Calculated properties

harmonic transition-state theory on optB88-vdW//rev-vdW-DF2 run on decomposition of adsorbed CH₃NCH to adsorbed CH₃N and adsorbed CH on the Mo(110) surface (remark: the same calculation in rev-vdW-DF2 missed its lab check on barriers) finished: log10(k1/s⁻¹), forward step, T = 200 °C = 5.6, log10(k1/s⁻¹), forward step, T = 300 °C = 7.0, log10(k1/s⁻¹), forward step, T = 400 °C = 7.9, log10 of the reverse rate coefficient in s⁻¹ per surface site at 300 °C, for unit coverages of the reacting species = -3.5
harmonic transition-state theory on r2SCAN+rVV10//rev-vdW-DF2 run on Rh(cyclo[C(CHCH₃)CHCHCHCH])(chd)* → Rh(chd)* + cyclo[C(CHCH₃)CHCHCHCH]* on Rh(111), chd: 1,3-cyclohexadiene (remark: the same calculation in rev-vdW-DF2 missed its lab check on barriers; the barrier may be far too high, as the path may not begin at the reactant's lowest pose; the saddle is mainly another motion than the bond's breaking; the slab's lower magnetic state isn't used) finished: log10(k1/s⁻¹), forward step, T = 200 °C = 6.7, log10(k1/s⁻¹), forward step, T = 300 °C = 7.8, log10(k1/s⁻¹), forward step, T = 400 °C = 8.6, log10 of the reverse rate coefficient in s⁻¹ per surface site at 300 °C, for unit coverages of the reacting species = 3.7
harmonic transition-state theory on optB88-vdW//rev-vdW-DF2 run on the reaction TiCpCl3* + H* → TiCl3* + CpH* on Si-terminated C49-TiSi2(021) (axes a < c < b) (remark: the same calculation in rev-vdW-DF2 missed its lab check on barriers; only an estimate, as no saddle converged) finished: log10 of the forward reaction rate per site in s⁻¹ at unit coverages and 200 °C = -1.0, log10 of the forward reaction rate per site in s⁻¹ at unit coverages and 300 °C = 1.5, log10 of the forward reaction rate per site in s⁻¹ at unit coverages and 400 °C = 3.2
harmonic transition-state theory on r2SCAN+rVV10//rev-vdW-DF2 run on cleavage of hydrogen from surface-bound CH₃CHCHC(CH₃)O, with CH₃CCHC(CH₃)O and H both staying adsorbed, on RuAl(100) terminated by aluminum (remark: the same calculation in rev-vdW-DF2 missed its lab check on barriers) finished: log10(k1/s⁻¹), forward step, T = 200 °C = -0.5, log10(k1/s⁻¹), forward step, T = 300 °C = 2.0, log10(k1/s⁻¹), forward step, T = 400 °C = 3.7, log10 of the reverse rate coefficient in s⁻¹ per surface site at 300 °C, for unit coverages of the reacting species = 11.1, common logarithm of the reaction probability per molecule striking the surface from the gas at 300 °C = 0.0
harmonic transition-state theory on r2SCAN+rVV10//rev-vdW-DF2 run on Al(CH₃CH(CH₂)CH₃)3Cl* → Al(CH₃CH(CH₂)CH₃)2Cl* + CH₃CH(CH₂)CH₃* on the Al/Ni-terminated NiAl(110) surface (remark: the same calculation in rev-vdW-DF2 missed its lab check on barriers; only an estimate, as no saddle converged) finished: log10(k1/s⁻¹), forward step, T = 200 °C = 9.2, log10(k1/s⁻¹), forward step, T = 300 °C = 9.8, log10(k1/s⁻¹), forward step, T = 400 °C = 10.2, log10 of the reverse rate coefficient in s⁻¹ per surface site at 300 °C, for unit coverages of the reacting species = 2.8
harmonic transition-state theory on optB88-vdW//rev-vdW-DF2 run on the reaction Al(C2H5)2F* → Al(C2H5)F* + C2H5* on Al/Rh-terminated RhAl(110) (remark: the same calculation in rev-vdW-DF2 missed its lab check on barriers) finished: log10(k1/s⁻¹), forward step, T = 200 °C = 11.5, log10(k1/s⁻¹), forward step, T = 300 °C = 11.8, log10(k1/s⁻¹), forward step, T = 400 °C = 12.0, log10 of the reverse rate coefficient in s⁻¹ per surface site at 300 °C, for unit coverages of the reacting species = 9.4, common logarithm of the reaction probability per molecule striking the surface from the gas at 300 °C = 0.0
harmonic transition-state theory on RPBE//rev-vdW-DF2 run on RuCl₂(CO)₃* + H* -> RuCl(CO)₃* + HCl* on Ru (0001) (remark: only an estimate, as no saddle converged) finished: log10 of the forward reaction rate per site in s⁻¹ at unit coverages and 200 °C = -3.2, log10 of the forward reaction rate per site in s⁻¹ at unit coverages and 300 °C = -0.3, log10 of the forward reaction rate per site in s⁻¹ at unit coverages and 400 °C = 1.7, log10 of the reverse rate coefficient in s⁻¹ per surface site at 300 °C, for unit coverages of the reacting species = 9.6
harmonic transition-state theory on r2SCAN+rVV10//rev-vdW-DF2 run on *CH₃CHCH₂ → *CH₂CHCH₂ + *H on theta-CuAl₂(001) (Al-terminated) (remark: the same calculation in rev-vdW-DF2 missed its lab check on barriers) finished: log10(k1/s⁻¹), forward step, T = 200 °C = -2.5, log10(k1/s⁻¹), forward step, T = 300 °C = 0.2, log10(k1/s⁻¹), forward step, T = 400 °C = 2.1, log10 of the reverse rate coefficient in s⁻¹ per surface site at 300 °C, for unit coverages of the reacting species = 2.8, common logarithm of the reaction probability per molecule striking the surface from the gas at 300 °C = -6.2